DFT results

Within r2SCAN meta-GGA, neutral Fe on the Nb site in Nb2FeB2 (P4/mbm, #127) (30-atom host supercell, chemical potentials taken from the elemental phases) is found to have a defect formation energy of 2.06 eV.

A neutral Au vacancy in NiAu2Zn (P4/mmm, #123) (cell size N_atoms = 32) was studied in r2SCAN meta-GGA, where its mean outward shift of the defect site's first shell of neighbours equals -0.078 Å and its largest shift of a host atom equals 0.192 Å.

Within PET-OMat-S+D3(BJ) (machine-learned potential), MgCdHg2Te4 (R3m, #160) is found to have a shear modulus (Hill average) of 11.92 GPa, a Young's modulus (Hill average) of 32.43 GPa, an elastic constant C11 of 59.77 GPa, an elastic constant C12 of 31.34 GPa, an elastic constant C13 of 26.62 GPa and an elastic constant C33 of 60.85 GPa.

A neutral Lu vacancy in KLuO2 (P63/mmc, #194) (32-atom host supercell, chemical potentials taken from the elemental phases) was studied in SevenNet-l3i5 (machine-learned potential), where its defect formation energy equals 12.61 eV.

A Cu-for-Pt substitution in Ca3PtZn3 (P-1, #2) (1-in-4 replacement) was studied in r2SCAN meta-GGA, where its lattice constant a equals 4.235 Å, its lattice constant b equals 5.788 Å, its lattice constant c equals 14.57 Å, its mean distance from the doped site to its 4 nearest neighbours equals 2.514 Å and its change in volume per atom equals -0.208 %.

Sc4Ag2ZnGa (R-3m) was studied in r2SCAN meta-GGA, where its energy of formation equals -0.43 eV per atom.

TiPt6Ga (P4/mmm, #123) was studied in HSE06 hybrid DFT, where its density of states within about 0.4 eV of the Fermi level equals 0.393 states/eV per atom.

Within PET-OMat-S (machine-learned potential), Ba3As2S8 (P-3m1, #164) is found to have a volume of 27.9 Å³ per atom.

Within MEAM (force field), CrCo3(0001) surface (P63/mmc, #194) (7.8 Å thick) is found to have a surface energy of 1.84 J/m².

Within PET-OMat-S (machine-learned potential), a Pt-for-Au substitution (3-fold site) in Sr3Au4Al2 (C2/m, #12) (1-in-12 replacement) is found to have a substitution energy of -0.56 eV.

A film with its surfaces parallel to the (100) planes of SrAuP (thickness ≈ 8 Å, indices referred to the ordered cell, Cu substituted for the outermost Au) was studied in DFT (PBEsol), where its work function equals 3.01 eV.

An As-for-S substitution (site 5 of 6) in Cd2Hg3ZnS6 (P3m1, #156) (1-in-24 replacement) was studied in DFT-LDA (remark: doubtful: the moment doesn't fit the electron count, so bands are partly filled on this k-mesh), where its net spin moment of the cell equals 0.652 μB and its largest spin moment on one atom equals 0.287 μB.

An As-for-O substitution (next to 4 Sc) in scandium dioxide (ScO2) (C2/m, #12) (1-in-16 replacement) was studied in DFT-LDA, where its net spin moment of the cell equals 1 μB and its largest spin moment on one atom equals 0.692 μB.

Within DFT (PBEsol), Cs3Rb2CuBiSb (R3m, #160) is found to have a volume of 41.4 Å³ per atom.

Within HISS, rhombohedral vanadium sesquioxide(11-20) surface (4.8 Å thick) is found to have an ionization potential of 5.30 eV.

Within OFR2, neutral H in an interstitial position in ZrTi2MoN2 (P2/m, #10) (cell size N_atoms = 24) is found to have a density of states within about 0.4 eV of the Fermi level of 0.460 states/eV per atom.